crystal; symmetry; case; method; remark; result
L12 AuCu₃; -; at 12 GPa; PBE; -; average DOS within approximately ±0.2 eV of the Fermi level 0.236 states/eV per atom
ordered ZnS₀.₅Se₀.₅; R3m; -; HSE06@PBE; -; computed energy gap 2.37 eV
CrNbS2O10; P4; -; PBE; -; largest on-site spin moment 2.427 μ_B
ordered AlP₀.₅As₀.₅; Pmn2₁; -; r²SCAN+D3(BJ)-ATM; -; "minimum optical phonon frequency ω_min at the Γ point (imaginary modes negative) 96.96 cm^-1; mean high-frequency relative permittivity 7.746; directionally averaged long-wavelength refractive index 2.783"
ordered Hf₀.₅Zr₀.₅Si; P2₁/c; -; r²SCAN+SOC; doubtful: it includes the strain energy of another functional's geometry; energy relative to the ordered Pmn21 structure 0.894 meV/atom
BiMn₂ScO₆; R3; -2.4% biaxial strain in the (0001) plane; LDA+U; -; V/N 11.0 Å^3/atom
CdHg₂SeTe₂; P3m1; -; PBE; -; minimum optical phonon frequency ω_min at the Γ point (imaginary modes negative) 20.84 cm^-1
CrMoNi₆; P-6m2; at 2.5 GPa; PBEsol; -; "a 4.969 angstrom; c 4.112 angstrom; density ρ 9.446 g cm⁻³; average distance from each atom to its closest neighbor 2.475 angstrom; mean Cr-site bond distance (CN = 12) 2.496 angstrom"